Calculated properties

Task: estimate the GGA-PBEsol result for tetragonal TaCu3 (P4/mmm, No. 123).
Answer: lowest optical phonon frequency at Γ (imaginary shown as negative) 123.3 1/cm

Task: estimate the GGA-PBEsol result for monoclinic Pb2ZnSn3S6 (C2/m, No. 12).
Answer: lowest optical phonon frequency at Γ (imaginary shown as negative) -97.40 1/cm

Task: estimate the EAM (force field) result for orthorhombic WNi2 (Immm, No. 71) (keeping the WPt2 lattice).
Answer: lowest optical phonon frequency at Γ (imaginary shown as negative) 74.55 1/cm

Task: estimate the PET-OMat-S (machine-learned potential) result for LuCu2GaS4 (I-4).
Answer: lowest optical phonon frequency at Γ (imaginary shown as negative) 55.05 1/cm

Task: estimate the MACE-MPA-0 (machine-learned potential) result for tetragonal SrGaInS4 (P4/nbm, No. 125).
Answer: lowest optical phonon frequency at Γ (imaginary shown as negative) 39.31 1/cm

Task: estimate the PET-OMat-S (machine-learned potential) result for cubic Nb4Rh4Sn3Sb (P-43m, No. 215).
Answer: lowest optical phonon frequency at Γ (imaginary shown as negative) 94.69 1/cm

Q: What does GGA-PBEsol give for tetragonal TaNb2Mo5 (I4/mmm, No. 139)?
A: The lowest optical phonon frequency at Γ (imaginary shown as negative) is 131.2 1/cm.

Q: What does HSE12 give for cubic Ti3GaB (Pm-3m, No. 221)?
A: The lowest optical phonon frequency at Γ (imaginary shown as negative) is 159.4 1/cm.

Q: What does GGA-PBEsol give for monoclinic Sc2SnGeO7 (Cm, No. 8)?
A: The lowest optical phonon frequency at Γ (imaginary shown as negative) is 39.84 1/cm, the average high-frequency dielectric constant is 3.973 and the n_∞ (orientational average) is 1.993.

Task: estimate the HSEsol result for tetragonal Sr2NbO4 (I4/mmm, No. 139) (ε_[110] = -1%, uniaxial).
Answer: lowest optical phonon frequency at Γ (imaginary shown as negative) 89.67 1/cm

Q: What does GGA-PBEsol give for trigonal InGa5P3As3 (P3m1, No. 156)?
A: The lowest optical phonon frequency at Γ (imaginary shown as negative) is 33.84 1/cm, the Tr(κ_L)/3 at 300 K is 17.89 W m-1 K-1, the lattice thermal conductivity κ_⊥ (normal to c) at 300 K is 21.61 W m-1 K-1 and the mean κ_lat of the monoisotopic crystal at T = 300 K is 18.23 W m-1 K-1.

Q: What does HISS give for TaOsRh2 (P4/mmm) (remark: doubtful: differences from other cells or methods may come from unequal k-meshes, smearings or other settings)?
A: The lowest optical phonon frequency at Γ (imaginary shown as negative) is 137.6 1/cm.